{"compound": "orthorhombic Nb6AlGa", "space_group": "Amm2, orthorhombic", "method": "SevenNet-0 (machine-learned potential)", "min. optical phonon freq. at Γ (imag. as negative) [1/cm]": 57.90}
{"compound": "tetragonal TiPt2Al", "space_group": "P4/mmm, tetragonal", "method": "rev-vdW-DF2", "min. optical phonon freq. at Γ (imag. as negative) [1/cm]": 77.81}
{"compound": "cubic BaSrScRuO6", "space_group": "F-43m, cubic", "method": "DFT (PBEsol)", "remark": "not the ground state", "min. optical phonon freq. at Γ (imag. as negative) [1/cm]": -48.83}
{"compound": "Ca5Bi2OSe", "space_group": "P4/mmm", "method": "MACE-MPA-0 (machine-learned potential)", "min. optical phonon freq. at Γ (imag. as negative) [1/cm]": 29.40}